| Compound | Space group | Theory | Remark | Elastic constant C44 [GPa] | Poisson's ratio (Hill average) | Longitudinal speed of sound in a polycrystal [km/s] | Transverse speed of sound in a polycrystal [km/s] | Elastic Debye temperature [K] |
|---|---|---|---|---|---|---|---|---|
| ordered NbZr0.5Ti0.5O4 | P-42m, No. 111 | SevenNet-l3i5+D3(BJ) (machine-learned potential) | doubtful: the cell is unstable against strain in DFT | 20.90 | 0.414 | 6.375 | 2.440 | 373.7 |